compound & symmetry & system & theory & remark & average DOS within approximately ±0.4 eV of the Fermi level [states/eV per atom] \\
\hline
NiAs-type NbS & P63/mmc & Te substituting for S, 1 in 18 & rev-vdW-DF2 & - & 0.636 \\
Ta$_{2}$NbIn$_{2}$S$_{6}$ & C2 & neutral $\mathrm{V_{In}}$ center, 33-atom supercell & r²SCAN & doubtful: the cells may differ in a second way, such as a distortion that only some of them made, so their differences needn't come from the stated change & 0.337 \\
W3P & I-42m & Se substituting for P, 25% Se & r2SCAN+SOC & - & 0.607 \\
SrSi$_{2}$ & R$\bar{3}$m & $\mathrm{K_{Sr}}$ center, 1 out of 8 & r²SCAN & - & 0.171 \\